| compound | case | theory | remark | result |
|---|---|---|---|---|
| amorphous SiOₓ with x = 1.5 (modelled as Si44O66) | reaction Si-O + HCl → Si-Cl + H-O of one molecule with one Si-O bond, mean over 2 typical bonds | PBE0-D3(BJ) on r2SCAN+rVV10 geometries | the same calculation in r2SCAN+rVV10 missed its lab check on reaction energies; the glass is a bond-switching model; at some sites the attacked bond doesn't fully break | ΔEr with respect to the isolated gas molecule and the empty glass host (exothermic if < 0) 1.00 eV |
| elementary step SiH₂Cl₂* → SiH₂Cl* + Cl* on the Ni/Si-terminated NiSi(111) surface precovered by 1.3 iPr-amd nm⁻² | 1.54 nm² cell, iPr-amd: N,N'-diisopropylacetamidinate | rev-vdW-DF2 | not checked against measurements | reaction energy with each species adsorbed separately -1.16 eV |
| HCOOH* dissociation to HCO* + OH* on Ru(101̄5) with 1.8 acac/nm² preadsorbed | 1.69 nm² cell, acac: acetylacetonate | RPBE//rev-vdW-DF2 | not checked against measurements | reaction energy with each species adsorbed separately -1.00 eV |
| H/Si(100)-(2×1) with H-Si-Si-H dimers | etch step (*Si)2(*SiH)SiH + H(g) → (*Si)2SiH2 + *SiH• (H• breaking the Si-Si dimer bond; biaxially strained by +2%), 1.23 nm² slab model | HSE06-D3(BJ)//r2SCAN+rVV10 | not checked against measurements | E(product) − E(separated reactants) -1.28 eV |
| loss of one H atom from adsorbed CH₃CH(CH₃)OH to the Si/Ti-terminated Ti₅Si₃(0001) surface, leaving CH₃CH(CH₃)O* and H* | - | r2SCAN+rVV10//rev-vdW-DF2 | not checked against measurements; run without spin, with rev-vdW-DF2's change with spin added; the program warned about an electronic state | reaction energy with each species adsorbed separately -3.12 eV |
| the reaction CF3C(O)CC(CF)O* → CF3C(O)CCO* + CF* on Rh(100) | - | RPBE//rev-vdW-DF2 | not checked against measurements | reaction energy with each species adsorbed separately -0.45 eV |
| SiCl₃CH₃(ads) → SiCl₂CH₃(ads) + Cl(ads) on Si-terminated Mo₅Si₃(110) | - | RPBE//rev-vdW-DF2 | not checked against measurements | reaction energy with each species adsorbed separately -0.62 eV |
| NH₃* + I* → NH₂* + HI* on Mo(111) | - | optB88-vdW//rev-vdW-DF2 | not checked against measurements | reaction energy with each species adsorbed separately 1.78 eV |
| hydrogen-terminated In₀.₂₅Ga₀.₇₅N(0001) surface | reaction H* + H* → H2(g) (recombinative desorption) at two neighbouring top atoms (Ga-H and Ga-H), 3/4 ML H, 1.11 nm² supercell | RPBE//r2SCAN+rVV10 | not checked against measurements; one random arrangement of the alloy | ΔE to the non-interacting products (reaction energy) 1.79 eV; reaction energy with products still adsorbed 1.86 eV; energy cost of desorbing the gaseous product from the surface -0.07 eV |
| Ti(0001) at a terrace loading of 7.6 F/nm² | etch step *TiF2 + *F → TiF3(g) (the Ti is an adatom, and takes F from the terrace), A = 1.19 nm² per surface cell | r2SCAN+rVV10 | not checked against measurements; r2SCAN+rVV10's magnetism here may be an artefact | ΔE_rxn (to adsorbed products) 0.71 eV |
| reaction Hf(CH3O)(MeCp)2(CH3)* + H* → Hf(CH3O)(MeCp)2* + CH4* on Hf/N-terminated HfN(100) | - | optB88-vdW//rev-vdW-DF2 | this method puts whole depositions too far uphill | reaction energy with each species adsorbed separately 0.16 eV |
| the reaction AlHI* → AlI* + H* on Al-terminated D023-ZrAl3(110) | - | optB88-vdW//rev-vdW-DF2 | this method puts whole depositions too far uphill | reaction energy with each species adsorbed separately 0.11 eV |
| single-silanol-terminated (101) surface of α-cristobalite SiO₂ with a hydroxyl density of 4.9 nm⁻² | etch step (*NH)2(*O)SiF + CH3F(g) → (*NH)2SiF2 + *OCH3 (CH3F breaking the Si-O back bond; NH in place of two of the site's O neighbours), 1.63 nm² slab model | r2SCAN+rVV10 | not checked against measurements | E(product) − E(separated reactants) 0.44 eV |
| scission of surface-bound RuO(OH) into surface-bound RuO and OH on the Al/Ru termination of RuAl(110) | - | r2SCAN+rVV10//rev-vdW-DF2 | this method puts whole depositions too far uphill; the slab's lower magnetic state isn't used | reaction energy with each species adsorbed separately 0.33 eV |
| F elimination from adsorbed SiFCH₃ to adsorbed SiCH₃ on Si-terminated ZrSi₂(021) (lattice axes c < a < b) | - | optB88-vdW//rev-vdW-DF2 | not checked against measurements | reaction energy with each species adsorbed separately -0.23 eV |
| fluorinated (111) facet of bixbyite In₂O₃ carrying 10.1 F per square nanometre | etch step HBr(g) → Br (on 1 In) + H (on 1 O) (HBr splitting its H-Br bond, starting over In and O), A = 1.78 nm² per surface cell | ωB97M-V//r2SCAN+rVV10 | not checked against measurements; the surface has many forms, and lower ones may exist | E(product) − E(separated reactants) -1.03 eV |